Calculated properties

We ran PET-OMAD-S (machine-learned potential) on zinc blende SnGe and found that its Hill shear modulus is 24.99 GPa, its VRH Young's modulus is 64.09 GPa, its elastic stiffness coefficient c11 is 71.87 GPa, its elastic stiffness coefficient c12 is 37.76 GPa and its elastic stiffness coefficient c44 is 32.27 GPa. We ran PET-OMat-S (machine-learned potential) on InGa₂As₃ (indium gallium arsenide) (Imm2) and found that its Hill shear modulus is 30.99 GPa, its VRH Young's modulus is 78.29 GPa, its ν_VRH is 0.263, its empirical Vickers hardness estimate is 4.679 GPa, its longitudinal sound velocity vl (polycrystalline) is 4.320 km s⁻¹ and its aggregate shear-wave velocity VS is 2.449 km s⁻¹. When Al2HgSn (Cm) is calculated with MACE-MPA-0 (machine-learned potential) (remark: doubtful), the Hill shear modulus is 10.28 GPa, the VRH Young's modulus is 29.02 GPa, the ν_VRH is 0.411, the longitudinal sound velocity vl (polycrystalline) is 3.116 km s⁻¹, the aggregate shear-wave velocity VS is 1.208 km s⁻¹ and the Debye temperature (elastic) is 145.5 K. When Al₂Ga₄PAs₅ (Cm) is calculated with GFN1-xTB (tight binding), the Hill shear modulus is 30.19 GPa and the VRH Young's modulus is 77.17 GPa.